Within RPBE + Boltzmann transport with electron-phonon scattering, Li [Im-3m, No. 229] (remark: the same calculation in r2SCAN missed its lab check on Hall coefficients for a constant mean free path) is found to have an ordinary Hall coefficient for ω$_{cτ}$ ≪ 1 at 295 K (R$_H$ < 0 for electrons) of -1.41 ×10⁻¹⁰ m³/C and a 295 K carrier Hall mobility (phonon scattering only) of 14 cm² V⁻¹ s⁻¹.

HfTe$_3$ [P2$_1$/m, No. 11] (r2SCAN-relaxed structure, b < a < c) was studied in r2SCAN + Boltzmann transport with a constant mean free path (remark: this method missed its lab check; without dispersion, so weakly bound layers or chains may lie too far apart; so anisotropic that a polycrystal's value can lie far from the mean; numerically unsure, as it hardly conducts in one direction), where its direction-averaged ordinary low-field Hall coefficient R$_H$ at 295 K (negative for electrons) equals -15.6 ×10⁻¹⁰ m³/C.

Nb$_3$Si$_2$ [P4/mbm, No. 127] (r²SCAN geometry) was studied in PBEsol + Boltzmann transport with a constant mean free path (remark: the same calculation in r2SCAN missed its lab check), where its ordinary Hall effect (OHE) coefficient in a weak a-axis magnetic field at 295 K (negative for electrons) equals -1.60 ×10⁻¹⁰ m³/C, its low-field ordinary R$_H$ (295 K, H ∥ c) equals -3.18 ×10⁻¹⁰ m³/C and its direction-averaged ordinary low-field Hall coefficient R$_H$ at 295 K (negative for electrons) equals -2.12 ×10⁻¹⁰ m³/C.

Within PBEsol + Boltzmann transport with a constant mean free path, Ag$_2$InMg [Fm-3m, No. 225] (r²SCAN geometry) (remark: the same calculation in r2SCAN missed its lab check; the lattice has imaginary phonons at 295 K in one or more functionals) is found to have an ordinary Hall coefficient for ω$_{cτ}$ ≪ 1 at 295 K (R$_H$ < 0 for electrons) of 2.25 ×10⁻¹⁰ m³/C.

Within r2SCAN + Boltzmann transport with a constant mean free path, MnP-type AsRh (r2SCAN-relaxed structure, b < a < c) (remark: this method missed its lab check; the mean Hall coefficient's sign depends on the scattering that is assumed; the bands' parts of the mean Hall coefficient nearly cancel, so unequal scattering could change even its sign) is found to have an ordinary Hall effect (OHE) coefficient in a weak a-axis magnetic field at 295 K (negative for electrons) of -1.52 ×10⁻¹⁰ m³/C, a weak-field ordinary Hall coefficient at 295 K with the magnetic field along the b axis of -1.80 ×10⁻¹⁰ m³/C, a low-field ordinary R$_H$ (295 K, H ∥ c) of -3.57 ×10⁻¹⁰ m³/C and a direction-averaged ordinary low-field Hall coefficient R$_H$ at 295 K (negative for electrons) of -2.30 ×10⁻¹⁰ m³/C.

GaLi$_2$Pd [F-43m, No. 216] (r²SCAN geometry) was studied in r2SCAN + Boltzmann transport with a constant mean free path (remark: this method missed its lab check; the mean Hall coefficient's sign depends on the scattering that is assumed; the bands' parts of the mean Hall coefficient nearly cancel, so unequal scattering could change even its sign), where its ordinary Hall coefficient for ω$_{cτ}$ ≪ 1 at 295 K (R$_H$ < 0 for electrons) equals -0.071 ×10⁻¹⁰ m³/C.

Nb$_2$Se [C2/m, No. 12] (r²SCAN geometry, b < c < a setting) was studied in LAK + Boltzmann transport with a constant relaxation time (remark: the same calculation in r2SCAN missed its lab check on Hall coefficients for a constant mean free path), where its direction-averaged ordinary low-field Hall coefficient R$_H$ at 295 K (negative for electrons) equals -6.68 ×10⁻¹⁰ m³/C.

GeLiRh$_2$ [Fm-3m, No. 225] was studied in RPBE + Boltzmann transport with electron-phonon scattering (remark: the same calculation in r2SCAN missed its lab check on Hall coefficients for a constant mean free path), where its ordinary Hall coefficient for ω$_{cτ}$ ≪ 1 at 295 K (R$_H$ < 0 for electrons) equals 3.02 ×10⁻¹⁰ m³/C and its 295 K carrier Hall mobility (phonon scattering only) equals 77 cm² V⁻¹ s⁻¹.

Ir$_3$Sn$_7$ [Im-3m, No. 229] (r²SCAN geometry) was studied in PBEsol + Boltzmann transport with a constant mean free path (remark: the same calculation in r2SCAN missed its lab check), where its ordinary Hall coefficient for ω$_{cτ}$ ≪ 1 at 295 K (R$_H$ < 0 for electrons) equals 70.7 ×10⁻¹⁰ m³/C.

hcp Ru [P6$_3$/mmc, No. 194] (r²SCAN geometry) was studied in HSE06 + Boltzmann transport with a constant relaxation time (remark: the same calculation in r2SCAN missed its lab check on Hall coefficients for a constant mean free path), where its ordinary Hall effect (OHE) coefficient in a weak a-axis magnetic field at 295 K (negative for electrons) equals 0.869 ×10⁻¹⁰ m³/C, its low-field ordinary R$_H$ (295 K, H ∥ c) equals 0.724 ×10⁻¹⁰ m³/C and its direction-averaged ordinary low-field Hall coefficient R$_H$ at 295 K (negative for electrons) equals 0.820 ×10⁻¹⁰ m³/C.

Within r2SCAN + Boltzmann transport with a constant mean free path, InLuPt [P-62m, No. 189] (r²SCAN geometry) (remark: this method missed its lab check; so anisotropic that a polycrystal's value can lie far from the mean) is found to have an ordinary Hall effect (OHE) coefficient in a weak a-axis magnetic field at 295 K (negative for electrons) of 1.58 ×10⁻¹⁰ m³/C, a low-field ordinary R$_H$ (295 K, H ∥ c) of 8.52 ×10⁻¹⁰ m³/C and a direction-averaged ordinary low-field Hall coefficient R$_H$ at 295 K (negative for electrons) of 3.89 ×10⁻¹⁰ m³/C.

B$_3$C$_4$Lu$_4$ [P-1, No. 2] (relaxed using the r2SCAN functional, a the shortest axis and c the longest) was studied in PBEsol + Boltzmann transport with a constant relaxation time (remark: the same calculation in r2SCAN missed its lab check on Hall coefficients for a constant mean free path; the mean Hall coefficient's sign depends on the scattering that is assumed; so anisotropic that a polycrystal's value can lie far from the mean), where its direction-averaged ordinary low-field Hall coefficient R$_H$ at 295 K (negative for electrons) equals 0.440 ×10⁻¹⁰ m³/C.

Cs [P6$_3$/mmc, No. 194] (r²SCAN geometry) was studied in r2SCAN + spin-orbit coupling + Boltzmann transport with a constant relaxation time (remark: the same calculation in r2SCAN missed its lab check on Hall coefficients for a constant mean free path), where its ordinary Hall effect (OHE) coefficient in a weak a-axis magnetic field at 295 K (negative for electrons) equals -7.74 ×10⁻¹⁰ m³/C, its low-field ordinary R$_H$ (295 K, H ∥ c) equals -7.32 ×10⁻¹⁰ m³/C and its direction-averaged ordinary low-field Hall coefficient R$_H$ at 295 K (negative for electrons) equals -7.60 ×10⁻¹⁰ m³/C.

Bi$_5$HfLa$_3$ [P6$_3$/mcm, No. 193] (r²SCAN geometry) was studied in PBEsol + Boltzmann transport with a constant mean free path (remark: the same calculation in r2SCAN missed its lab check; without dispersion, so weakly bound layers or chains may lie too far apart; so anisotropic that a polycrystal's value can lie far from the mean), where its ordinary Hall effect (OHE) coefficient in a weak a-axis magnetic field at 295 K (negative for electrons) equals 10.2 ×10⁻¹⁰ m³/C, its low-field ordinary R$_H$ (295 K, H ∥ c) equals -43.7 ×10⁻¹⁰ m³/C and its direction-averaged ordinary low-field Hall coefficient R$_H$ at 295 K (negative for electrons) equals -7.79 ×10⁻¹⁰ m³/C.

Within PBEsol + Boltzmann transport with a constant mean free path, rocksalt SbSn [Fm-3m, No. 225] (r²SCAN geometry) (remark: the same calculation in r2SCAN missed its lab check; without dispersion, so weakly bound layers or chains may lie too far apart) is found to have an ordinary Hall coefficient for ω$_{cτ}$ ≪ 1 at 295 K (R$_H$ < 0 for electrons) of -0.254 ×10⁻¹⁰ m³/C.

Within HSE06 + Boltzmann transport with a constant relaxation time, C40 VSi2 [P6222] (r2SCAN structure) (remark: the same calculation in r2SCAN missed its lab check on Hall coefficients for a constant mean free path) is found to have an ordinary Hall effect (OHE) coefficient in a weak a-axis magnetic field at 295 K (negative for electrons) of -3.35 ×10⁻¹⁰ m³/C, a low-field ordinary R$_H$ (295 K, H ∥ c) of 0.885 ×10⁻¹⁰ m³/C and a direction-averaged ordinary low-field Hall coefficient R$_H$ at 295 K (negative for electrons) of -1.94 ×10⁻¹⁰ m³/C.

BaGa$_2$H$_2$ [P-3m1, No. 164] (r²SCAN geometry) was studied in LAK + Boltzmann transport with a constant mean free path (remark: the same calculation in r2SCAN missed its lab check; its Fermi surface is small, so slight doping could change this greatly; the mean Hall coefficient's sign depends on the scattering that is assumed), where its ordinary Hall effect (OHE) coefficient in a weak a-axis magnetic field at 295 K (negative for electrons) equals -167 ×10⁻¹⁰ m³/C, its low-field ordinary R$_H$ (295 K, H ∥ c) equals 106 ×10⁻¹⁰ m³/C and its direction-averaged ordinary low-field Hall coefficient R$_H$ at 295 K (negative for electrons) equals -75.8 ×10⁻¹⁰ m³/C.

Within HSE06 + Boltzmann transport with a constant mean free path, B20 AlPd (r²SCAN geometry) (remark: the same calculation in r2SCAN missed its lab check) is found to have an ordinary Hall coefficient for ω$_{cτ}$ ≪ 1 at 295 K (R$_H$ < 0 for electrons) of 7.21 ×10⁻¹⁰ m³/C.

Within LAK + Boltzmann transport with a constant relaxation time, Ca$_5$Ge$_3$ [I4/mcm, No. 140] (r²SCAN geometry) (remark: the same calculation in r2SCAN missed its lab check on Hall coefficients for a constant mean free path; the structure isn't fully relaxed; its Fermi surface is small, so slight doping could change this greatly; a component's sign depends on the scattering that is assumed) is found to have an ordinary Hall effect (OHE) coefficient in a weak a-axis magnetic field at 295 K (negative for electrons) of -208 ×10⁻¹⁰ m³/C, a low-field ordinary R$_H$ (295 K, H ∥ c) of -316 ×10⁻¹⁰ m³/C and a direction-averaged ordinary low-field Hall coefficient R$_H$ at 295 K (negative for electrons) of -244 ×10⁻¹⁰ m³/C.

Within LAK + Boltzmann transport with a constant relaxation time, RuSb [Pnma, No. 62] (r2SCAN-relaxed structure, b < a < c) (remark: the same calculation in r2SCAN missed its lab check on Hall coefficients for a constant mean free path; a component's sign depends on the scattering that is assumed) is found to have an ordinary Hall effect (OHE) coefficient in a weak a-axis magnetic field at 295 K (negative for electrons) of 2.15 ×10⁻¹⁰ m³/C, a weak-field ordinary Hall coefficient at 295 K with the magnetic field along the b axis of -3.27 ×10⁻¹⁰ m³/C, a low-field ordinary R$_H$ (295 K, H ∥ c) of 0.916 ×10⁻¹⁰ m³/C and a direction-averaged ordinary low-field Hall coefficient R$_H$ at 295 K (negative for electrons) of -0.068 ×10⁻¹⁰ m³/C.

AuCaSn [Imm2, No. 44] (relaxed using the r2SCAN functional, a the shortest axis and c the longest) was studied in r2SCAN + spin-orbit coupling + Boltzmann transport with a constant mean free path (remark: the same calculation in r2SCAN missed its lab check; a component's sign depends on the scattering that is assumed; so anisotropic that a polycrystal's value can lie far from the mean), where its ordinary Hall effect (OHE) coefficient in a weak a-axis magnetic field at 295 K (negative for electrons) equals -5.56 ×10⁻¹⁰ m³/C, its weak-field ordinary Hall coefficient at 295 K with the magnetic field along the b axis equals 17.1 ×10⁻¹⁰ m³/C, its low-field ordinary R$_H$ (295 K, H ∥ c) equals -9.39 ×10⁻¹⁰ m³/C and its direction-averaged ordinary low-field Hall coefficient R$_H$ at 295 K (negative for electrons) equals 0.729 ×10⁻¹⁰ m³/C.

IrZr$_2$ [I4/mcm, No. 140] (r²SCAN geometry) was studied in r2SCAN + Boltzmann transport with a constant relaxation time (remark: this method missed its lab check on Hall coefficients for a constant mean free path; the lattice has imaginary phonons at 295 K in one or more functionals; the mean Hall coefficient's sign depends on the scattering that is assumed), where its ordinary Hall effect (OHE) coefficient in a weak a-axis magnetic field at 295 K (negative for electrons) equals 3.42 ×10⁻¹⁰ m³/C, its low-field ordinary R$_H$ (295 K, H ∥ c) equals -4.46 ×10⁻¹⁰ m³/C and its direction-averaged ordinary low-field Hall coefficient R$_H$ at 295 K (negative for electrons) equals 0.796 ×10⁻¹⁰ m³/C.

B$_2$Nb$_2$Os [P4/mnc, No. 128] (r²SCAN geometry) was studied in HSE06 + Boltzmann transport with a constant mean free path (remark: the same calculation in r2SCAN missed its lab check), where its ordinary Hall effect (OHE) coefficient in a weak a-axis magnetic field at 295 K (negative for electrons) equals 5.26 ×10⁻¹⁰ m³/C, its low-field ordinary R$_H$ (295 K, H ∥ c) equals -5.57 ×10⁻¹⁰ m³/C and its direction-averaged ordinary low-field Hall coefficient R$_H$ at 295 K (negative for electrons) equals 1.65 ×10⁻¹⁰ m³/C.

B32 NaTl (r²SCAN geometry) was studied in PBEsol + Boltzmann transport with a constant mean free path (remark: the same calculation in r2SCAN missed its lab check; the lattice has imaginary phonons at 295 K in one or more functionals), where its ordinary Hall coefficient for ω$_{cτ}$ ≪ 1 at 295 K (R$_H$ < 0 for electrons) equals -6.74 ×10⁻¹⁰ m³/C.